{"formula": "Al3In3Ga2P2As6", "sg": "Cm", "xc": "PBEsol+D3", "remark": "doubtful: it includes the strain energy of another functional's geometry", "excess enthalpy over a mechanical mixture of P3m1 In3GaPAs3 and P3m1 Al3GaPAs3 [meV atom⁻¹]": -1.197}